{"compound": "bare Ta(110) slab", "system": "C atom (in C6H18N3Ti; bonded to 3 H and N; C-N 1.47 Å; one of 5 alike) of the adsorbed product of the step Ti(NMe2)4 → Ti(NMe2)3* + NMe2*, surface concentration Γ = 0.81 nm⁻²", "method": "r2SCAN ΔSCF on r2SCAN+rVV10 geometries", "remark": "not checked against measurements; the product may have lower forms", "core-level C 1s binding-energy shift (relative to C bonded to 3 H and N in gaseous Ti(NMe2)4, a mean over 8 such atoms, after adding the adsorbate-free surface's work function) [eV]": -0.29, "initial-state part of the C 1s shift (relative to C bonded to 3 H and N in gaseous Ti(NMe2)4, a mean over 8 such atoms, after adding the adsorbate-free surface's work function) [eV]": 1.94, "final-state (screening) part of the C 1s shift (relative to C bonded to 3 H and N in gaseous Ti(NMe2)4, a mean over 8 such atoms, after adding the adsorbate-free surface's work function) [eV]": -2.23}
{"compound": "a-SiO2 with 2.1 OSiMe3/nm² and 2.1 OH/nm²", "system": "C atom (in C4H8O; bonded to 3 H and C) of reacted butanal (turned into C5H11O (with CH3 from the slab, on Si)), surface concentration Γ = 0.69 nm⁻²", "method": "HSE06 ΔSCF on r2SCAN+rVV10 geometries", "remark": "not checked against measurements; one small patch, and a learned potential made the glass; the surface is metastable, as it has a lower form; other products may be lower", "core-level C 1s binding-energy shift (relative to C bonded to 3 H and C in gaseous butanal) [eV]": -1.28}